Computed values

| crystal | symmetry | system | functional | remark | result |
|---|---|---|---|---|---|
| tetragonal La₂Ag₃Zn₄In | P4̄m2 | V_Ag× (4-fold site), 30-atom host supercell | optPBE-vdW | - | density of states within about 0.4 eV of the Fermi level 0.719 states/eV per atom |
| cubic Sc₆Si₂C | Fm3̄m | Zr_Sc, substituted fraction x = 1/24 | HSE06 | - | density of states within about 0.4 eV of the Fermi level 0.698 states/eV per atom |
| orthorhombic Rh₂Sn | Pnma | - | HSEsol+SOC | - | calculated band gap 0.00 eV |
| cubic Sc₆Al₂CO | Fm3̄m | Ga_Al, substituted fraction x = 1/8 | r²SCAN | - | substitution energy -0.40 eV |
| BeZnSn2As4 | I-42m | neutral Zn-on-Sn antisite, 32-atom cell, from the pure elements | SCAN | doubtful: it includes the strain energy of another functional's geometry | defect formation energy 1.08 eV |
| cubic copper aluminate | Fd3̄m | Fe_Cu, substituted fraction x = 1/4 | PBEsol+DMFT | - | largest lasting moment of a d shell in the paramagnet 3.754 μB; largest instantaneous moment of a d shell 3.782 μB |
| rhombohedral Ga₂AlB₂As₅ | R3m | Sn_Ga (site 2 of 2), substituted fraction x = 1/6 | r²SCAN | - | substitution energy 1.98 eV |
| tetragonal TaTiAl₂ | P4/mmm | - | BEEF-vdW | - | density of states within about 0.4 eV of the Fermi level 0.674 states/eV per atom |
| rhombohedral InRhF₆ | R3̄ | Ni_Rh, substituted fraction x = 1/4 | WC | doubtful | net spin moment of the cell 3 μB |
| tetragonal Ba₂Rh | P4₂/mnm | (110) slab, 10.1 Å slab | MACE-MPA-0 (machine-learned potential) | - | surface energy 0.25 J/m² |
| monoclinic Li₂MgRuO₄ | P2/m | Mg_Li× (site 1 of 2), 32-atom supercell, referenced to the pure elements | r²SCAN | - | defect formation energy -1.00 eV |
| NaPoSe2 | I41/amd | (101) surface, 16.0 Å film | LDA | - | work function 4.14 eV |
| tetragonal MgMnAu₂ | P4/mmm | (110) slab, 11.3 Å slab | r²SCAN | - | density of states within about 0.2 eV of the Fermi level 0.371 states/eV per atom; spin polarisation near the Fermi level -19.18 %; largest spin moment on one atom 4.323 μB |
| MgZrZn2 | - | (110) film, about 12 Å thick, with Hf for the outermost Mg | SOGGA | - | density of states within about 0.2 eV of the Fermi level 0.701 states/eV per atom |
| monoclinic In₆GaSn₂ | C2/m | Ga_Sn×, 27-atom host supercell | HISS | - | density of states within about 0.4 eV of the Fermi level 0.396 states/eV per atom |
| hexagonal MoPt₃Pd₃ | P6₃/m | (0001) slab, 11.2 Å slab | PBEsol | - | density of states within about 0.2 eV of the Fermi level 0.867 states/eV per atom |
| monoclinic Sn₄PtS₉Se | Cm | - | optB86b-vdW | - | calculated smallest direct gap 1.312 eV |
| monoclinic TiSnPtS₄Se₂ | Cm | - | r2SCAN+D3(BJ) | - | energy of formation -0.80 eV per atom |
| tetragonal V₅Ir₄Pt | P4/mmm | - | PBEsol | without LO-TO splitting | top optical phonon 301 cm⁻¹ |
| MgRh2Al | P4/mmm | (110) surface, 4.2 Å film | PBEsol | - | work function 4.43 eV |
| orthorhombic digallium pentatelluride | Cmc2₁ | 2D sheet, layer count 2 | PET-OMat-S+D3(BJ) (machine-learned potential) | - | cleavage energy 0.37 J/m² |
| tetragonal TaVMo₆ | P4/mmm | Sc_Ta, substituted fraction x = 1/4 | HSE06 | doubtful: it includes the strain energy of another functional's geometry | substitution energy 1.30 eV |
| triclinic ordered GaSe₀.₃₇₅S₀.₆₂₅ | P1 | - | RS-DDH | - | calculated widest gap near the Fermi level 2.272 eV; calculated gap between filled and empty levels 2.272 eV |
| tetragonal Ta₃Mo₄ | I4/mmm | - | PET-MAD-S 1.6 (machine-learned potential) | - | bulk modulus 186 GPa |